| compound | space group | system | expt. | method | remark | result |
|---|---|---|---|---|---|---|
| LiAlMo2O8 (lithium aluminum molybdate) | P-1 | substitutional vanadium impurity at the Mo site (site 1 of 2), site fraction 1/8 | - | HSE06 | - | lattice constant a 6.592 Å; unit cell dimension b 7.020 Å; unit-cell parameter c 7.238 Å; mean dopant–neighbour distance over the 4 closest atoms 1.712 Å; relative change in volume per atom -0.898 % |
| CePdSb | P63/mmc | - | CePdSb (phase not stated): saturation moment per atom = 0.4 μB | r2SCAN+SOC | - | net magnetic moment μ 0.3 μB per atom |
| Hf2S2SeTe | P1 | neutral Li interstitial, 24-atom cell, from the pure elements | - | optB88-vdW | doubtful: it includes the strain energy of another functional's geometry | formation enthalpy -1.4 eV |
| YHOSe(0 1 0) slab | P21/m | slab thickness = 5.9 Å | - | r²SCAN | - | E_vac − E_CBM 2.2 eV |
| Hf5ZrS2Se10 | P1 | - | - | HSE06+D3 | - | calculated E_g 1.2 eV |
| GeSi3 | P31m | P substituting for Ge (site 2 of 2), 5.56% P | - | MS2 | - | calculated largest eigenvalue gap in the neighborhood of the Fermi level 0.713 eV; calculated energy separation between the highest filled and lowest empty states 0.000 eV |
| Ta2Pt9In | P4/mmm | neutral Ta-on-Pt antisite (site 4 of 4), supercell size: 24 atoms, reference: pure elements | - | HSE06 | doubtful: it includes the strain energy of another functional's geometry | formation enthalpy 0.6 eV |
| HfSn3O8 | Cm | neutral Sn vacancy (site 3 of 3), supercell size: 36 atoms, reference: pure elements | - | SevenNet-0 (machine-learned potential) | - | formation enthalpy 10.1 eV |